First-principles data

NpMn2Ge2 [I4/mmm, #139] | DFT (r2SCAN) | electrons per atom (filled shells, Ge 4s): 1.3 | band centre from the Fermi level (filled shells, Ge 4s): -9.23 eV | electrons per atom (filled shells, Ge 4p): 3.2 | band centre from the Fermi level (filled shells, Ge 4p): -3.20 eV